DFT results

When TaAlW6 (P4/mmm) is calculated with LAK, the V/N is 16.3 Å³ per atom. We ran PET-OMat-S+D3(BJ) (machine-learned potential) on ordered SrTe0.5S0.5 (P4/mmm) and found that its V/N is 31.9 Å³ per atom. When Ir2NiAgAl4 (Cmmm) is calculated with MACE-MPA-0 (machine-learned potential), the V/N is 13.9 Å³ per atom. We ran BEEF-vdW on Cd3In2O6 (R3m) and found that its V/N is 15.9 Å³ per atom. When CsAcSe2 (R-3m) is calculated with DFT-r2SCAN, the V/N is 39.0 Å³ per atom. We ran AM05 on ScTi2N3 (P-3m1) and found that its V/N is 9.8 Å³ per atom. We ran DFT-r2SCAN on ScZnAlO4 (Imma) and found that its V/N is 10.6 Å³ per atom. We ran vdW-DF2 on YHfB4 (P6/mmm) (1 + 1 superlattice) and found that its V/N is 11.4 Å³ per atom. We ran DFT (LDA) on Pb3CdS4 (C2/m) and found that its V/N is 23.3 Å³ per atom. We ran DFT-PBEsol on ordered Hg0.25Cd0.75Se0.25Te0.75 (P3m1) and found that its V/N is 32.7 Å³ per atom. When Ni3Ag2AuIn6 (R-3) is calculated with DFT-r2SCAN, the V/N is 19.8 Å³ per atom. When Ba2MgS2Br2 (I4/mmm) (-2% biaxial strain in the (100) plane) is calculated with PET-OMat-S (machine-learned potential), the V/N is 29.3 Å³ per atom.